Computed values

1. CaIr₂Si (calcium iridium silicide) (I4₁/amd, tetragonal): DFT-r2SCAN volume 18.1 Å³ per atom
2. PuAl2Si2 (Imma): DFT-r2SCAN resistivity times mean free path along worst axis 184 ×10⁻¹⁶ Ω m²
3. C₁₆H₁₃ClINO (P1̄, triclinic): DFT-HSE06 computed least direct gap 3.74 eV, computed band gap with spin-orbit coupling 3.66 eV, computed least direct gap with spin-orbit coupling 3.73 eV
4. SrIr₄In₂Ge₄ (strontium iridium indium germanide) (I4̄2m, tetragonal): r2SCAN shifted to the HSE06 gap refractive index at long wavelengths 4.33, electronic permittivity 18.8, refractive index at 589 nm 4.60, birefringence at long wavelengths 0.339, birefringence at 589 nm 0.281, onset of direct absorption at 1 per μm 0.93 eV